First-principles data

With DFT (r2SCAN), we obtain for magnesium metastannate in Cmcm, orthorhombic a ρ_calc of 5.865 g/cm³, a mean nearest-neighbor separation of 2.060 angstrom, a lattice parameter along the a axis of 2.997 angstrom, a unit cell dimension b of 9.777 angstrom, a c lattice constant of 7.382 angstrom and a ⟨d⟩ from the Sn site to its 6 NNs of 2.071 angstrom.